DFT results

[r²SCAN+rVV10] short-circuited metal-insulator-metal stack (metal: Pt(111), insulator: wurtzite Al0.67Sc0.33N(0001)), 8 cation planes thick, ordered alloy with zigzag chains of the rarer cation, fcc Pt strained to fit the film, single domain, with 1/3 O added for each outermost cation at its top interface, polarized away from the top interface, planes counted from the interface that the polarization points away from (remark: not checked against measurements; an interface reacted): density of states at the Fermi level in cation plane 7 = 0.0095 per eV per cation, density of states at the Fermi level in cation plane 8 = 0.018 per eV per cation